A 2D form of BiSbSe₃ (+1% in-plane biaxial strain) was studied in HSEsol, where its ionization potential equals 6.12 eV.